Calculated properties

yttrium lutetium niobium oxide (YLuNb$_{2}$O$_{8}$) (C2), 1/1 SL by MACE-MPA-0+D3(BJ) (machine-learned potential) -> bulk modulus 153 GPa
IrCo$_{4}$Ni intermetallic (C2) by PET-OMat-S (machine-learned potential) -> bulk modulus 160 GPa
Mg$_{2}$Zn$_{2}$Cd$_{2}$S$_{4}$TeSe (Cm), 1/1 SL by MACE-MPA-0 (machine-learned potential) -> bulk modulus 48 GPa
TiNbCoNiCu2 (P-3m1), 2 + 2 superlattice by MACE-MPA-0 (machine-learned potential) -> bulk modulus 163 GPa